Computed values

DFT-HSE06 gives orthorhombic O1 Sn1 [Cmce] a HSE06 hole complexity factor of 3.0, a smallest eigenvalue of the HSE06 hole effective mass tensor of 0.34 m0, a m$_h$* in the heaviest direction (HSE06) of 4.70 m0, a minimum vertical separation between the two highest valence bands near the VBM (HSE06) of 0.55 eV, an assured valence-band Fermi surface complexity factor N$_v$*K* from HSE06 of 2.5 and an assured hole DOS mass m$_{dh}$ calculated with the HSE06 hybrid functional of 1.44 m0.